DFT results

We ran GGA-PBEsol on tetragonal AsHfSc (P4/nmm, #129) and found that its bulk elastic modulus is 110 GPa.
When InSb is calculated with GGA-PBEsol, the bulk elastic modulus is 44 GPa. In the lab, it shows a bulk modulus of 46.5 GPa (zincblende, ultrasonic).